DFT results

| Formula | System | Method | Result |
|---|---|---|---|
| antipolar orthorhombic (Pbca) HfO2 | clamped to the polar phase's (111) plane at -2% biaxial strain, in its own lowest orientation | r2SCAN+rVV10 | average Bader charge of Hf 2.73 e; average Bader charge of O -1.36 e |
| antipolar orthorhombic Pbca Hf0.5Zr0.5O2 | clamped to the polar phase's (111) plane at +1% biaxial strain, in its own lowest orientation, one quasi-random Hf16Zr16O64 cell | r2SCAN+rVV10 | average Bader charge of Hf 2.73 e; average Bader charge of Zr 2.69 e; average Bader charge of O -1.36 e |